With AM05, we obtain for Al4PAs3 (Pmm2) (remark: doubtful) a directionally averaged hole effective mass (harmonic mean) of 0.284 m_e.
With r²SCAN+D3(BJ), we obtain for YSeO (Cmce) (on the lattice of YSO) a calculated energy gap of 0.4 eV.
With vdW-DF2, we obtain for CaAgRhH6 (F-43m) (-0.75% uniaxial strain along [001]) a calculated energy gap of 2.5 eV.
With r²SCAN-L, we obtain for Ca3S2Se (Immm) a formation enthalpy of -2.3 eV/atom.